Calculated properties

r2SCAN+rVV10 gives BaLaThCu3Sb4 in P1 a volume of 24 Å³ per atom.
r²SCAN gives KNa2PO4 in P-42_1c a static dielectric constant of 7.
r²SCAN gives InNb4O5F in P4/mmm a bulk modulus of 160 GPa.
HSE06 gives SnGeSe2 in R3m a calculated band gap of 0.5 eV.
r²SCAN gives Cd5OS4 in I-4m2 a lattice thermal conductivity along a at 300 K by the Boltzmann equation in r2SCAN of 6.86 W/(m K), a lattice thermal conductivity along b at 300 K by the Boltzmann equation in r2SCAN of 6.86 W/(m K), a lattice thermal conductivity along c at 300 K by the Boltzmann equation in r2SCAN of 4.38 W/(m K), a free path beyond which half of the heat is carried at 300 K by the Boltzmann equation in r2SCAN of 70.2 nm, a mean lattice thermal conductivity with one isotope of each element at 300 K by the Boltzmann equation in r2SCAN of 6.19 W/(m K) and a share of the heat-carrying phonons' scattering that is by four-phonon collisions at 300 K by the Boltzmann equation in r2SCAN of 28.9 %.
r²SCAN predicts that Na2InIrS4 in R-3m has a density of 5.21 g/cm³, an energy above competing phases of 18 meV/atom and a cohesive energy of 3.90 eV/atom.
r²SCAN predicts that PrNi5P2 in Immm has a volume of 13 Å³ per atom.
r²SCAN predicts that Ba2AuSn16 in R-3m has a formation energy of -0.2 eV per atom.
r2SCAN+rVV10 predicts that K3V5O14 in P-1 (temperature: 300) has a lattice thermal conductivity along c at 300 K by the Boltzmann equation in r2SCAN of 0.95 W/(m K).
r2SCAN+rVV10 gives Ba3Cu3Ge20 in Pm-3n a lowest optical vibration of 29 cm⁻¹, a highest vibration at Γ, without the longitudinal shift of 257 cm⁻¹ and a frequency of Ba in step with its own copies of 59 cm⁻¹.
r2SCAN+rVV10 gives HgCd2SeS2 in Cmc2_1 a lattice thermal conductivity along a at 300 K by the Boltzmann equation in r2SCAN of 0.85 W/(m K), a lattice thermal conductivity along b at 300 K by the Boltzmann equation in r2SCAN of 0.95 W/(m K), a lattice thermal conductivity along c at 300 K by the Boltzmann equation in r2SCAN of 1.15 W/(m K), a free path beyond which half of the heat is carried at 300 K by the Boltzmann equation in r2SCAN of 9.0 nm, a mean lattice thermal conductivity with one isotope of each element at 300 K by the Boltzmann equation in r2SCAN of 0.99 W/(m K) and a share of the heat-carrying phonons' scattering that is by four-phonon collisions at 300 K by the Boltzmann equation in r2SCAN of 33.2 %.
r2SCANh gives NdTaO4 in Cmc2_1 a density of 8.09 g/cm³ and an energy above competing phases of 43 meV/atom.
r²SCAN gives LaZnPO in P4/nmm a calculated Kane energy of the transition across the least direct gap of 0.00 eV.
r²SCAN gives RhSbSe in Pca2_1 a shear modulus of 75 GPa and a Young's modulus of 187 GPa.
r²SCAN predicts that DyNi2B2C in I4/mmm has a density of 8.11 g/cm³, an energy above competing phases of -38 meV/atom and a states at Fermi level of 0.53 per eV per atom.
r²SCAN predicts that Re2Mn3Si in P6_3/mmc has a calculated band gap of 0.0 eV.
HSE06 gives K2UO4 in I4/mmm a calculated band gap of 4.0 eV.
r²SCAN predicts that a (110)-oriented Cs2Hf6O13 surface in C2/m has a surface energy of 0.9 J/m².
HSE06+D3 predicts that PdSnSe4 in P2/c has a formation energy of -0.4 eV per atom.
HSE06 gives calcite-type GaBO3 (temperature: 300) a lattice thermal conductivity in its best direction at 300 K by the Boltzmann equation in HSE06 of 15.87 W/(m K), a mean lattice thermal conductivity with one isotope of each element at 300 K by the Boltzmann equation in HSE06 of 15.92 W/(m K), a share of the heat-carrying phonons' scattering that is by four-phonon collisions at 300 K by the Boltzmann equation in HSE06 of 3.0 %, a free path beyond which half of the heat is carried at 300 K by the Boltzmann equation in HSE06 of 35.1 nm, a lattice thermal conductivity along a at 300 K by the Boltzmann equation in HSE06 of 15.51 W/(m K) and a lattice thermal conductivity along b at 300 K by the Boltzmann equation in HSE06 of 15.51 W/(m K).
r²SCAN gives V2C in P-3m1 a formation energy of -0.6 eV per atom. In experiments on V2C (phase not stated), the formation enthalpy is -147.5 kJ/mol (298 K).
r²SCAN predicts that a (001)-oriented Sr21La6O26 surface in Immm has a work function of 2.9 eV.
r²SCAN predicts that SnTa2O6 in R3m has a formation energy of -2.7 eV per atom.
r2SCANh predicts that anti-K2NiF4-type Sr4Sb2O has an electronic permittivity of 6.81, a lowest optical vibration at Γ of -29 cm⁻¹ and a highest vibration at Γ, with the longitudinal shift of 343 cm⁻¹.